At the HSE06 level, a substitutional nitrogen impurity at the oxygen site (N_O) (site 2 of 3) in orthorhombic BaCaHf₂O₆ (Imm2) (1-in-18 replacement) shows a substitution energy E_sub of 5.59 eV.
According to r²SCAN, a substitutional tungsten impurity at the vanadium site (W_V) in sulvanite-type copper vanadium telluride (1-in-4 replacement) has a substitution energy E_sub of 2.00 eV.
At the HISS+SOC level, an orthorhombic Ni₂GaGe₂(100) slab (Pmmn) (8.0 Å thick) shows a computed band gap of 0.00 eV.
According to PET-MAD-S 1.6+D3(BJ) (machine-learned potential), a neutral tin vacancy defect (v_Sn) (site 1 of 5) in trigonal Sn₅S₆Se₄ (P3m1) (45-atom supercell, elemental reference states) has a defect formation energy of 5.59 eV.
According to r2SCAN+SOC, a substitutional niobium impurity at the vanadium site (Nb_V) in cubic FrVN₂ (Fd3̄m) (1-in-8 replacement) has a substitution energy E_sub of -0.26 eV.
According to HSE06, a neutral H vacancy in RbK2H2F (I4/mmm) (30-atom cell) has a computed largest energy gap near the Fermi level of 2.790 eV, a computed energy separation between the highest filled and lowest empty states of 1.182 eV, a total magnetization of the cell of 1 Bohr magnetons and a maximum local spin moment of 0.020 Bohr magnetons.
At the PBEsol+SOC level, a tetragonal Ni₃In(100) slab (I4/mmm) (3.8 Å thick) shows a vacuum work function of 4.58 eV.
At the LDA level, a substitutional gold impurity at the palladium site (Au_Pd) in tetragonal SrMg₄Pd₂ (P4₂/mnm) (1-in-8 replacement) shows a DOS near E_F (about ±0.4 eV) of 0.424 states/eV per atom.
At the SevenNet-l3i5 (machine-learned potential) level, orthorhombic BaAu₂VSe₄ (I222) shows a formation energy per atom of -0.75 eV atom⁻¹.
At the MS-B86bl level, CeRuAsO (P4/nmm) shows a DOS near E_F (about ±0.2 eV) of 0.768 states/eV per atom, an electron spin polarization in an energy window around E_F of 68.27 % and a maximum local spin moment of 0.610 Bohr magnetons.
At the rVV10 level, a neutral Nb-on-Ru antisite in Nb6RuIn (Pm-3) (32-atom cell, from the pure elements) (remark: doubtful: it includes the strain energy of another functional's geometry) shows a defect formation energy of 0.91 eV.
At the r²SCAN level, a neutral Ba interstitial in BaLaFeO4 (I4mm) (35-atom cell) shows a DOS near E_F (about ±0.4 eV) of 0.190 states/eV per atom, an electron spin polarization in an energy window around E_F of -64.22 %, a total magnetization of the cell of 21.42 Bohr magnetons and a maximum local spin moment of 3.646 Bohr magnetons.